First-principles data

## BH$_3$* + F* → BH$_2$* + HF* on W(110)
optB88-vdW//rev-vdW-DF2 results
remark: not checked against measurements
reaction energy at infinite separation of the adsorbed species: 1.46 eV

## Si$_{28}$B$_6$P$_4$O$_{75}$ model of BPSG with three B and two P for every 14 Si, reaction B-O + H2O → B-OH + H-O of one molecule with one B-O bond, at one 1.35 Å bond picked as typical, with the attacked B bonded to 3 O, and the leaving O to 1 B and 1 Si at an angle of 142° to the bond
rev-vdW-DF2 on r²SCAN+rVV10 geometries results
remark: the same calculation in r2SCAN+rVV10 missed its lab check on reaction energies; the glass is a bond-switching model
reaction energy ΔE referenced to the isolated molecule and the bare glass, negative if favorable: -0.17 eV

## reaction TiCp(NH)Cl* → TiCpNCl* + H* on N/Ti-terminated TiN(100)
optB88-vdW//rev-vdW-DF2 results
remark: this method puts whole depositions too far uphill
reaction energy at infinite separation of the adsorbed species: 0.88 eV

## elementary step CH$_3$N(CH$_3$)CH$_2$CH* + * → N(CH$_3$)$_2$* + CH$_2$CH* on Si-terminated CoSi$_2$(111)
r²SCAN+rVV10//rev-vdW-DF2 results
remark: not checked against measurements
reaction energy at infinite separation of the adsorbed species: -0.05 eV

## conversion of surface-bound cyclo[CH(O)CH$_2$CH$_2$CHCHCH] to cyclo[CH(O)CH$_2$CHCHCHCH] by O adatoms, with OH* as co-product, on Rh(111)
RPBE//rev-vdW-DF2 results
remark: not checked against measurements
reaction energy at infinite separation of the adsorbed species: 0.30 eV

## clean (111) facet of Pt, reaction Ru(chd)(CO)3 → C9H7O3Ru* + H* (by C-H scission; Ru(chd)(CO)3 = tricarbonyl(1,3-cyclohexadiene)ruthenium), 1.07 nm² cell
rev-vdW-DF2//r²SCAN+rVV10 results
remark: not checked against measurements; its electronic state is in doubt; other bonds change too
energy change from isolated reactants to adsorbed products, surface annealed: -2.80 eV

## 4H-SiC(0001) with bilayer-height steps and H termination away from the reaction site, reaction SiH2Cl* + H* → SiH2* + HCl(g) (elimination from an adsorbed fragment; the group's Cl leaves with the other site's H, and its Si atom bonds to that site) at an atom of a step's edge and a top atom bonded to it (C-SiH2Cl and Si-H), 2.62 nm² cell
r²SCAN+rVV10 results
remark: not checked against measurements; the initial surface has a lower form
ΔE$_{rxn}$ (separated products): 2.61 eV
reaction energy with products still adsorbed: 2.39 eV

## clean (110) facet of Mo, reaction MoO2Cl2 → MoO2Cl* + Cl* at a full inhibitor layer of ethanol (bound by EtOH → C2H5O* + ½ H2; 5.9 per nm²), 1.54 nm² cell
optB88-vdW//r²SCAN+rVV10 results
remark: not checked against measurements; the inhibitors move aside, over an unknown barrier
reaction energy from the separated reactants to the adsorbed products: -2.57 eV

## a-HfAl$_2$O$_5$, reaction Al-O + H2O → Al-OH + H-O of one molecule with one Al-O bond, mean over 3 typical bonds
PBE0-D3(BJ) on r²SCAN+rVV10 geometries results
remark: the same calculation in r2SCAN+rVV10 missed its lab check on reaction energies; a learned potential made the glass; the search is unsure in glasses with a metal; many such bonds gave no path; at some sites the attacked bond doesn't fully break; at some sites it includes a lasting rearrangement of the glass
reaction energy ΔE referenced to the isolated molecule and the bare glass, negative if favorable: 0.48 eV

## amorphous MoO$_3$ with 4.1 OH/nm² (model of the native oxide on Mo), reaction [C6H6N]* + Hf(NMe2)4 → NMe2* + [C6H6N]Hf(NMe2)3 (Hf(NMe2)4 = tetrakis(dimethylamido)hafnium) at a full inhibitor layer of aniline (bound by aniline + OH* → C6H6N* + H2O; 2.7 per nm²), 1.46 nm² cell
HSE06-D3(BJ)//r²SCAN+rVV10 results
remark: not checked against measurements; one patch of a glass that a learned potential made
overall reaction energy, separated reactants to separated products: 0.51 eV

## hydroxylated (001) surface of monoclinic HfO$_2$, bearing 7.6 bridging OH groups per square nanometre, reaction O-H* + TaCl5 → O-TaCl4* + HCl (first ligand exchange), 1.06 nm² cell
r²SCAN+rVV10 results
remark: not checked against measurements; other bonds change too
reaction energy ΔE, separated reactants → separated products: -1.83 eV
E(adsorbed products) − E(separated reactants), before desorption: -2.37 eV
E$_{des}$ of the gaseous product: 0.55 eV

## the reaction MoO2(NH2)Br2* → MoO2(NH)Br2* + H* on Mo/N-terminated β-Mo2N(001)
r²SCAN+rVV10//rev-vdW-DF2 results
remark: this method puts whole depositions too far uphill
reaction energy at infinite separation of the adsorbed species: 0.59 eV

## a-Si$_3$N$_4$ (4.3 F nm⁻², 4.3 NH nm⁻²), etch step (*N)3SiF + HF(g) → (*N)2SiF2 + *NH (HF breaking the Si-N back bond), at the Si that starts bonded to F at 1.58, N at 1.73, N at 1.77 and N at 1.80 Å, whose 1.80 Å bond breaks, 1.16 nm² cell
RPBE//r²SCAN+rVV10 results
remark: not checked against measurements; its edge-sharing tetrahedra may be unusually reactive; one patch of a glass that a learned potential made; one site of one small amorphous model; the surface is metastable, as it has a lower form
product energy relative to the separated reactants: -1.56 eV

## bare Cu(111), reaction Ru(tmm)(CO)3 → Ru(tmm)(CO)2* + CO* (Ru(tmm)(CO)3 = tricarbonyl(trimethylenemethane)ruthenium) at a full inhibitor layer of butanethiol (bound by BuSH → C4H9S* + ½ H2; 6.1 per nm²), less one molecule per cell,, 1.48 nm² cell
optB88-vdW//r²SCAN+rVV10 results
remark: not checked against measurements; the inhibitors move aside, over an unknown barrier
reaction energy from the separated reactants to the adsorbed products: 2.46 eV

## loss of one F atom from adsorbed SiF$_3$ to the Ni/Si-terminated NiSi(111) surface, leaving SiF$_2$* and F*
optB88-vdW//rev-vdW-DF2 results
remark: not checked against measurements
reaction energy at infinite separation of the adsorbed species: -0.24 eV

## loss of one B atom from adsorbed BBB to the Co/Si-terminated CoSi(100) surface, leaving B2* and B*
RPBE//rev-vdW-DF2 results
remark: not checked against measurements; the surface itself rearranges; an adsorbed atom has sunk below the surface
reaction energy at infinite separation of the adsorbed species: 0.37 eV